Computed values

| Compound | Symmetry | Functional | Result |
|---|---|---|---|
| SrBe8Cd7Si16As32 | I-4 | r2SCANh | computed band gap 1.84 eV |
| Ba2Zr3S8 | C2/m | r2SCAN+rVV10 | net moment 0.00 μB per atom |
| GaMnF5 | C2/c | r2SCAN+rVV10 | computed band gap 2.91 eV |
| URh2O6 | P42/mnm | an optimally tuned hybrid (PBE-based, with a spin-orbit correction) | computed excess of the least direct gap over the band gap, by the optimally tuned hybrid 0.09 eV |